Simulation summary

amorphous In-Zn oxide (In:Zn = 1:2), Zn atom (bonded to 4 O; 3.72 Å from the defect) at interstitial H (charge -1; as a hydroxyl; nearest metals Zn at 2.5 Å, Zn at 2.5 Å, In at 2.5 Å, Zn at 2.6 Å and Zn at 2.8 Å)
functional: LAK on r²SCAN geometries
remark: such values missed their lab check; a learned potential made the glass; metals trap two of the electrons, and in HSE06 such forms are almost never as stable as charge +1
⁶⁷Zn C_Q: 13.1 MHz

non-crystalline InGaZnO4 formed by cooling at 270 kelvin per picosecond, Zn atom (bonded to 4 O; 3.89 Å from the defect) at an O vacancy holding one H (charge +1; as H on metal; the missing O was bonded to 2 In, 1 Ga and 1 Zn; nearest metals Ga at 1.8 Å, In at 2.2 Å, In at 2.3 Å, Zn at 2.4 Å and In at 3.6 Å)
functional: HSE06 on r²SCAN geometries
remark: such values missed their lab check; a learned potential made the glass
⁶⁷Zn C_Q: 27.7 MHz

amorphous In-Ga-Zn-O (In:Ga:Zn = 1:1:2), Zn atom (bonded to 4 O; 3.04 Å from the defect) at interstitial H (charge -1; as H on metal; nearest metals In at 1.8 Å, In at 2.0 Å, In at 2.9 Å, Zn at 3.0 Å and Zn at 3.0 Å)
functional: HSE06 on r²SCAN geometries
remark: such values missed their lab check; a learned potential made the glass; usually not the lowest form at this charge; includes a lasting rearrangement of the glass
⁶⁷Zn C_Q: 29.6 MHz

In-Zn-O in the amorphous phase (In:Zn at. ratio 1:3), Zn atom (bonded to 4 O; 3.55 Å from the defect) at an O vacancy (charge 0; the missing O was bonded to 2 In and 2 Zn; nearest metals In at 1.7 Å, Zn at 2.3 Å, In at 2.5 Å, Zn at 2.6 Å and Zn at 3.1 Å)
functional: LAK on r²SCAN geometries
remark: such values missed their lab check; a learned potential made the glass; it may ionize in a larger cell; includes a lasting rearrangement of the glass; the sign means little, as η is near 1
⁶⁷Zn C_Q: 6.6 MHz

In-Zn-O in the amorphous phase (In:Zn at. ratio 1:5), Zn atom (bonded to 4 O; to 5 O without the defect; 3.23 Å from the defect) at interstitial H (charge -1; as a hydroxyl; nearest metals Zn at 2.4 Å, Zn at 2.5 Å, Zn at 2.5 Å, Zn at 2.5 Å and Zn at 2.6 Å)
functional: LAK on r²SCAN geometries
remark: such values missed their lab check; a learned potential made the glass; it may ionize in a larger cell; metals trap two of the electrons, and in HSE06 such forms are almost never as stable as charge +1
⁶⁷Zn C_Q: 33.2 MHz

amorphous In-Ga-Zn-O (In:Ga:Zn = 2:1:1), Zn atom (bonded to 5 O; to 4 O without the defect; 3.50 Å from the defect) at an O vacancy (charge 0; the missing O was bonded to 4 In; nearest metals In at 1.9 Å, In at 2.2 Å, In at 2.6 Å, In at 2.7 Å and Zn at 3.2 Å)
functional: HSE06 on r²SCAN geometries
remark: such values missed their lab check; a learned potential made the glass; the sign means little, as η is near 1
⁶⁷Zn C_Q: -27.2 MHz

amorphous In-Ga-Zn-O (In:Ga:Zn = 5:1:6), Zn atom (bonded to 4 O; 3.43 Å from the defect) at interstitial H (charge -1; as a hydroxyl; nearest metals Zn at 2.3 Å, Zn at 2.3 Å, Zn at 2.5 Å, In at 2.6 Å and Ga at 2.7 Å)
functional: DFT-r2SCAN
remark: such values missed their lab check; a learned potential made the glass; it may ionize in a larger cell; metals trap two of the electrons, and in HSE06 such forms are almost never as stable as charge +1; includes a lasting rearrangement of the glass
⁶⁷Zn C_Q: 31.1 MHz
quadrupolar asymmetry parameter ηQ: 0.52

amorphous In-Ga-Zn-O (In:Ga:Zn = 3:1:2), Zn atom (bonded to 4 O at 1.92 to 2.03 Å), defect-free, quenched sample 7
functional: HSE06 on r²SCAN geometries
remark: such values missed their lab check; a learned potential made the glass
⁶⁷Zn C_Q: 18.3 MHz

Ga-Zn-O in the amorphous phase (Ga:Zn at. ratio 1:5), Zn atom (bonded to 4 O; 2.83 Å from the defect) at an O vacancy (charge 0; the missing O was bonded to 1 Ga and 2 Zn; nearest metals Ga at 1.6 Å, Zn at 1.7 Å, Zn at 2.4 Å, Zn at 2.8 Å and Zn at 2.8 Å)
functional: LAK on r²SCAN geometries
remark: such values missed their lab check; a learned potential made the glass
⁶⁷Zn C_Q: 17.3 MHz

amorphous In-Ga-Zn-O (In:Ga:Zn = 1:3:2), Zn atom (bonded to 4 O at 1.89 to 2.07 Å), defect-free, quenched sample 2
functional: DFT-r2SCAN
remark: such values missed their lab check; a learned potential made the glass
⁶⁷Zn C_Q: 21.8 MHz
quadrupolar asymmetry parameter ηQ: 0.64

Ga-Zn-O in the amorphous phase (Ga:Zn at. ratio 1:2), Zn atom (bonded to 4 O at 1.94 to 2.47 Å), defect-free, quenched sample 2
functional: HSE06 on r²SCAN geometries
remark: such values missed their lab check; a learned potential made the glass
⁶⁷Zn C_Q: 39.5 MHz

amorphous In-Ga-Zn-O (In:Ga:Zn = 1:1:4), Zn atom (bonded to 4 O at 1.87 to 2.13 Å) (the higher in coupling of 2 such), defect-free, quenched sample 2
functional: DFT-r2SCAN
remark: such values missed their lab check; a learned potential made the glass; the sign means little, as η is near 1
⁶⁷Zn C_Q: -28.4 MHz
quadrupolar asymmetry parameter ηQ: 0.99